1. ScZr2HgN (P4/mmm): DFT-HSE06 second-order elastic constant C33 254.0 GPa, second-order elastic constant C44 95.68 GPa, Poisson's ratio (Voigt–Reuss–Hill average) 0.242, polycrystalline longitudinal sound velocity 5.679 km/s, aggregate shear-wave velocity VS 3.312 km/s, ΘD (elastic) 420.2 K
2. W2Nb2CN (P3m1): DFT-PBEsol second-order elastic constant C33 483.8 GPa, second-order elastic constant C44 131.6 GPa, Poisson's ratio (Voigt–Reuss–Hill average) 0.286, polycrystalline longitudinal sound velocity 6.156 km/s, aggregate shear-wave velocity VS 3.367 km/s, ΘD (elastic) 476.5 K